DFT results

Q: What does ωB97M-V//ωB97X-D3(BJ) give for the gas-phase dissociation AlMeCl⁻ → AlMe + Cl⁻ (remark: not checked against measurements)?
A: The D(0 K) is 1.51 eV.

Q: What does HSE06 (partly with r2SCAN force constants) + T-matrix and Boltzmann transport give for In on Ga's site in zinc-blende GaSb (F-43m) (neutral, 1e20 defects/cm³) (remark: the same calculation in r2SCAN missed its lab check)?
A: The κph at T = 200 K is 43.2 W/mK, the κph at T = 400 K is 22.6 W/mK and the κph at T = 600 K is 15.0 W/mK.

Q: What does optB88-vdW//r2SCAN+rVV10 give for tetrakis(dimethylamido)hafnium adsorbed on a-HfO2 with a surface OH coverage of 6.7 per nm² (1.19 nm² cell) (remark: not checked against measurements; includes a rearrangement of the surface; one patch of a glass that a learned potential made)?
A: The non-dissociative adsorption energy (negative if bound) is -2.04 eV.

Q: What does PBEsol ΔSCF on r2SCAN geometries give for a Ti atom (bonded to 5 N at 2.06 to 2.17 Å and 1 H at 2.09 Å; bonded to the added H; in the electrode's outer plane) at interstitial H (2.0 Å into the amorphous SiO2 from the electrode's outer plane) in a stack of amorphous SiO2 between TiN(001) electrodes with 1.7 more O per nm² (remark: atoms' shifts narrowly missed their lab check; one small model of the interface)?
A: The defect-induced shift in the Ti 2p binding energy of the same atom is 0.16 eV, the Ti 2p initial-state shift referenced to the same atom without the defect is 0.18 eV and the final-state contribution to the Ti 2p core-level shift relative to the same atom without the defect is -0.02 eV.

Task: estimate the r2SCAN+rVV10 result for HBr on 4H-polytype SiC(0001) whose top Si atoms each carry one H (coverage 1.02 per nm², intact).
Answer: sum of the net atomic Bader charges over the adsorbate -0.02 e and vacuum level shift upon adsorption 0.31 eV

Q: What does scalar-relativistic r2SCAN give for an isolated neutral Co–Te atom pair (lowest electronic state found, head-on collision, by centre-of-mass energy) (remark: not checked against measurements)?
A: The internuclear separation at closest approach for E = 300 eV is 0.863 Å, the internuclear separation at closest approach for E = 1000 eV is 0.621 Å and the internuclear separation at closest approach for E = 3000 eV is 0.4478 Å.

Q: What does r²SCAN give for a Ga atom (bonded to 4 O; 3.62 Å from the defect) at interstitial H (charge -1; as H on metal; nearest metals Zn at 1.6 Å, Zn at 1.7 Å, In at 3.2 Å, In at 3.4 Å and Zn at 3.4 Å) in amorphous InGaZnO4 of low density (5.53 g/cm³) (remark: such values missed their lab check; a learned potential made the glass; usually not the lowest form at this charge)?
A: The ⁷¹Ga C_Q is 20.3 MHz and the quadrupole asymmetry parameter η is 0.41.

Q: What does optB88-vdW//rev-vdW-DF2 give for adsorbed HCl on the silicon-terminated (111) surface of C54-phase TiSi2 already bearing 7.3 chlorine adatoms per square nanometer (1.36 nm² cell) (remark: the same calculation in rev-vdW-DF2 missed its lab check on clean surfaces; the surface itself rearranges; the layer rearranges into a lower form than its reference; the layer has a lower arrangement that the search missed; may include a further rebuilding of the surface)?
A: The adsorption energy, with more negative values meaning stronger binding is -0.29 eV and the adsorption energy difference from the bare surface (positive if weaker) is -0.04 eV.

Q: What does HSE06 give for an O vacancy near the interface of amorphous Al2O3 on amorphous SiO2 (2.1 Å into the amorphous Al2O3 from interface 1, at a site bonded to 3 Al) (remark: one site in one model; a metastable level; this method missed its lab check; includes rebonding)?
A: The vertical trap level ET − EV(a-Al2O3) for charge +1 → 0 is 5.39 eV, the relaxation energy after the vertical transition from charge +1 to 0 is 2.03 eV, the vertical trap level ET − EV(a-Al2O3) for charge 0 → +1 is 1.40 eV, the relaxation energy after the vertical transition from charge 0 to +1 is 1.96 eV and the mass-weighted displacement ΔQ between charge states +1 and 0 is 11.0 amu^½ Å.

Task: estimate the r2SCAN-D4/SMD//B3LYP-D4 result for the HF-induced splitting of the Si–N bond in a water-solvated silicon nitride cluster (Si(NH2)2F-NHSiH3) (1 further explicit water, etchant at 1 mol/L, associative path) (remark: this method missed its lab check; probably overstates the barrier, as another protonated group would leave first; ωB97M-V's Si-N barriers are far below those from measured etch rates).
Answer: ΔG‡ at 25 °C (maximum rise in G from the reactants or any prior minimum) 70.3 kJ/mol and log10(k_Eyring/s⁻¹) per bond at 25 °C with 1 mol/L etchant 0.5

Task: estimate the r2SCAN+rVV10 with HSE06 band edges result for H on Te's site in alpha-As2Te3 (C2/m) (on the 4i site with 3 As neighbours at a mean 2.80 Å) (remark: a lower state may be missing; a further charge may be stable; this method missed its lab check).
Answer: highest stable charge state 1 e and lowest stable charge state -1 e

Q: What does transition-state theory on HSE06-D3(BJ)//r2SCAN+rVV10 give for the reaction MoF6 → MoF5* + F* on a-TiO2 with a surface OH coverage of 4.1 per nm² (1.46 nm² cell, gas at 10 Pa) (remark: r2SCAN+rVV10 missed its lab check on sticking probabilities; a lower path may exist; one patch of a glass that a learned potential made)?
A: The decadic logarithm of the rate coefficient in s⁻¹ for reaction out of the adsorbed state at 250 °C is 10.3.